With PW6B95-D3(BJ)//ωB97X-D3(BJ), we obtain for the product complex (PC) for the ligand exchange BBr3(g) + AlCl3(g) → BBr2Cl(g) + AlBrCl2(g) (calculated as a singlet) (remark: not checked against measurements) a H − H(separated reactants) at 298 K of -46.0 kJ mol⁻¹.
Calculations on 1/3[2-1-10](0001) slip in Sc in P6_3/mmc with RPBE on r2SCAN geometries (remark: not checked against measurements) yield a γ_usf with in-plane atomic positions held fixed and relaxation along the plane normal of 404 mJ/m².